rhombohedral Mn2NiCuSb2 (space group R3m, #160), +1.6% uniaxial strain along [0001] / r2SCAN / net magnetization 1.50 Bohr magnetons per atom
Fe3Pt2Co3 (space group P-4m2), -0.5% biaxial strain in the (001) plane / PBE / net magnetization 1.76 Bohr magnetons per atom
Ba2MnNiO6 (space group P4/mmm), -1% uniaxial strain along [110] / revPBE / net magnetization 0.41 Bohr magnetons per atom
tetragonal Mn6InZnN2 (space group P4/mmm, #123) / PBEsol / net magnetization 0.69 Bohr magnetons per atom
monoclinic FeCo2Te4 (space group C2/m, #12), at 10 GPa / PBE / net magnetization 0.10 Bohr magnetons per atom
MnFe2Ni9 (space group Cmmm), +3% biaxial strain in the (100) plane / PBEsol / net magnetization 1.21 Bohr magnetons per atom
monoclinic SrLu2Mn2O7 (space group C2/m, #12) / r2SCAN / net magnetization 0.67 Bohr magnetons per atom
V3Se4S2, sheet, on the lattice of Sn3Se4S2 / PBE / net magnetization 0.33 Bohr magnetons per atom
orthorhombic VNbO4 (space group Cmmm, #65), at 16 GPa / PBEsol / net magnetization 0.29 Bohr magnetons per atom
kagome LuMn6Sn6 / r2SCAN / net magnetization 1.07 Bohr magnetons per atom
D03 Mn3Ga, +1% biaxial strain in the (001) plane / PBEsol (remark: not the ground state) / net magnetization 0.84 Bohr magnetons per atom; vs measured: Mn3Ga (cubic D0_3, Fm-3m): saturation moment per atom = 0.133 μB (film, 300 K, on V-buffered MgO, possible atomic disorder)
cubic ZnMn2Se4 (space group Fd-3m, #227), +1.5% uniaxial strain along [001] / PBE / net magnetization 1.10 Bohr magnetons per atom
trigonal IrRhCo8 (space group P3m1, #156), -0.75% biaxial strain in the (0001) plane / PBE / net magnetization 1.40 Bohr magnetons per atom
triclinic Cd2V3NiO8 (space group P-1, #2) / r2SCAN / net magnetization 0.50 Bohr magnetons per atom
trigonal Co5Pt2Cu (space group P3m1, #156), +1.5% biaxial strain in the (0001) plane, other dimensions held / r2SCAN / net magnetization 1.22 Bohr magnetons per atom
monoclinic Fe3CoNi2 (space group C2/m, #12) / PBE / net magnetization 1.76 Bohr magnetons per atom